Computed values

substrate-free ZrO₂ film with a thickness of 6 cation layers, cut parallel to the (001) plane of the polar Pca21 crystal, polar axis c, with 1 H2O taken up on each face per 27 Å² cell, faces named by its polarization as cut by LDA on r²SCAN+rVV10 geometries (remark: not checked against measurements; the film left that phase as it relaxed, and what it became depends on the search; sensitive to the arrangement of H) => E_vac at the face with positive polarisation charge referenced to E_vac at the face with negative polarisation charge -0.43 eV
a free-standing (011) film of 8 cation layers cut from polar orthorhombic (Pca21) Hf0.5Zr0.5O2, polar axis c, Hf and Zr in alternate planes, at -3% biaxial strain, bare by r²SCAN+rVV10 (remark: not checked against measurements; it may have no barrier to the lower form; only metastable) => E_vac at the face with positive polarisation charge referenced to E_vac at the face with negative polarisation charge -1.44 eV